[transition-state theory on HSE06-D3(BJ)//r2SCAN+rVV10] methylated a-SiO2 (SiOCH model) with 2.8 Si-CH3 and 1.4 OH per nm², reaction C-H* + RuO4 → C-(RuO4·H)*, 1.45 nm² periodic slab, gas held at 10 Pa (remark: r2SCAN+rVV10 missed its lab check on sticking probabilities; a lower, reacted state exists; one patch of a glass that a learned potential made; the slab may have a lower form): base-10 logarithm of the per-site net rate in s⁻¹ at 150 °C, assuming no competing reactions = -6.7, base-10 logarithm of the per-site net rate in s⁻¹ at 250 °C, assuming no competing reactions = -5.4, base-10 logarithm of the per-site net rate in s⁻¹ at 350 °C, assuming no competing reactions = -4.5, base-10 logarithm of the per-site net rate in s⁻¹ at 450 °C, assuming no competing reactions = -3.9
[transition-state theory on HSE06-D3(BJ)//r2SCAN+rVV10] a-Si3N4 with an areal density of 4.3 per nm² for NH2 and 4.3 per nm² for NH, reaction [C4H7O2]* + Mo(CO)6 → [C4H7O2]Mo(CO)5* + CO at a full inhibitor layer of butanoic acid (bound by nPrCOOH + NH2* → C4H7O2* + NH3; 4.3 per nm²), 1.16 nm² periodic slab, gas held at 10 Pa (remark: not checked against measurements; its edge-sharing tetrahedra may be unusually reactive; one patch of a glass that a learned potential made; the slab has a lower form; with estimated vibrations): base-10 logarithm of the per-site net rate in s⁻¹ at 150 °C, assuming no competing reactions = -11.7, base-10 logarithm of the per-site net rate in s⁻¹ at 250 °C, assuming no competing reactions = -9.5, base-10 logarithm of the per-site net rate in s⁻¹ at 350 °C, assuming no competing reactions = -8.0
[transition-state theory on rev-vdW-DF2//r2SCAN+rVV10] clean (110) surface of tungsten, reaction [C2H5S]* + HfCp(NMe2)3 → NMe2* + [C2H5S]Hf(C5H5)(NMe2)2 (HfCp(NMe2)3 = (cyclopentadienyl)tris(dimethylamido)hafnium) at a full inhibitor layer of diethyl sulfide (bound by Et2S → C2H5S* + C2H5*; 2.7 per nm²), 1.48 nm² periodic slab, gas held at 10 Pa (remark: not checked against measurements; from a constrained structure, not a true saddle; the final products' energy is unknown; with estimated vibrations): base-10 logarithm of the per-site net rate in s⁻¹ at 150 °C, assuming no competing reactions = -32.0, base-10 logarithm of the per-site net rate in s⁻¹ at 250 °C, assuming no competing reactions = -27.2, base-10 logarithm of the per-site net rate in s⁻¹ at 350 °C, assuming no competing reactions = -24.0
[transition-state theory on rev-vdW-DF2//r2SCAN+rVV10] clean (0001) surface of ruthenium, reaction [C8H10N]* + Ru(EtCp)2 → EtCp* + [C8H10N]Ru(EtCp)* (Ru(EtCp)2 = bis(ethylcyclopentadienyl)ruthenium) at a full inhibitor layer of N,N-dimethylaniline (bound by PhNMe2 → C8H10N* + ½ H2; 1.9 per nm²), 1.57 nm² periodic slab, gas held at 10 Pa (remark: not checked against measurements; a structure isn't fully relaxed; from a constrained structure, not a true saddle; the final products' energy is unknown; with estimated vibrations): base-10 logarithm of the per-site net rate in s⁻¹ at 150 °C, assuming no competing reactions = -69.5, base-10 logarithm of the per-site net rate in s⁻¹ at 250 °C, assuming no competing reactions = -56.6, base-10 logarithm of the per-site net rate in s⁻¹ at 350 °C, assuming no competing reactions = -47.7
[transition-state theory on HSE06-D3(BJ)//r2SCAN+rVV10] a-HfO2 with a surface OH coverage of 6.7 per nm², reaction [C5H7O2]* + Hf(OtBu)4 → OtBu* + [C5H7O2]Hf(OtBu)3* (Hf(OtBu)4 = tetrakis(tert-butoxo)hafnium) at a full inhibitor layer of acetylacetone (enol) (bound by Hacac + OH* → C5H7O2* + H2O; 3.3 per nm²), 1.19 nm² periodic slab, gas held at 10 Pa (remark: not checked against measurements; a higher saddle may lie on the way; a product has no bond to the surface, and might desorb; an unconfirmed saddle; crowded by its periodic images; one patch of a glass that a learned potential made; with estimated vibrations): base-10 logarithm of the per-site net rate in s⁻¹ at 150 °C, assuming no competing reactions = -39.5, base-10 logarithm of the per-site net rate in s⁻¹ at 250 °C, assuming no competing reactions = -33.5, base-10 logarithm of the per-site net rate in s⁻¹ at 350 °C, assuming no competing reactions = -29.5
[transition-state theory on r2SCAN+rVV10] clean (111) surface of copper, reaction RuO4 → RuO3* + O* at a full inhibitor layer of butylamine (bound by BuNH2 → C4H10N* + ½ H2; 6.1 per nm²), less one molecule per cell,, 1.48 nm² periodic slab, gas held at 10 Pa (remark: not checked against measurements; from a constrained structure, not a true saddle; the product can fall back, so it assumes a further step that takes 1 s; with estimated vibrations): base-10 logarithm of the per-site net rate in s⁻¹ at 150 °C, assuming no competing reactions = -5.9, base-10 logarithm of the per-site net rate in s⁻¹ at 250 °C, assuming no competing reactions = -4.6, base-10 logarithm of the per-site net rate in s⁻¹ at 350 °C, assuming no competing reactions = -3.8
[transition-state theory on optB88-vdW//r2SCAN+rVV10] clean (100)-oriented TiN surface, reaction Mo(NtBu)2(NMe2)2 → Mo(NtBu)2(NMe2)* + NMe2* (Mo(NtBu)2(NMe2)2 = bis(tert-butylimido)bis(dimethylamido)molybdenum) at a full inhibitor layer of trimethoxy(propyl)silane (bound by Si(nPr)(OMe)3 → SiC5H13O2* + CH3O*; 1.7 per nm²), less one molecule per cell,, 1.78 nm² periodic slab, gas held at 10 Pa (remark: not checked against measurements; from a constrained structure, not a true saddle; with estimated vibrations): base-10 logarithm of the per-site net rate in s⁻¹ at 150 °C, assuming no competing reactions = -14.4, base-10 logarithm of the per-site net rate in s⁻¹ at 250 °C, assuming no competing reactions = -13.1, base-10 logarithm of the per-site net rate in s⁻¹ at 350 °C, assuming no competing reactions = -12.1
[transition-state theory on r2SCAN+rVV10] a-Al2O3 with a surface OH coverage of 7.2 per nm², reaction O-H* + Mo(NtBu)2(NMe2)2 → O-Mo(NtBu)2(NMe2)* + HNMe2 (Mo(NtBu)2(NMe2)2 = bis(tert-butylimido)bis(dimethylamido)molybdenum) at a full inhibitor layer of butylphosphonic acid (bound by BuPO3H2 + OH* → PC4H10O3* + H2O; 5.4 per nm²), less one molecule per cell,, 1.11 nm² periodic slab, gas held at 10 Pa (remark: not checked against measurements; crowded by its periodic images; from a constrained structure, not a true saddle; one patch of a glass that a learned potential made; the final products' energy is unknown; the reference layer relaxed to a lower form; the slab has a lower form; with estimated vibrations): base-10 logarithm of the per-site net rate in s⁻¹ at 150 °C, assuming no competing reactions = -95.4, base-10 logarithm of the per-site net rate in s⁻¹ at 250 °C, assuming no competing reactions = -78.3, base-10 logarithm of the per-site net rate in s⁻¹ at 350 °C, assuming no competing reactions = -66.6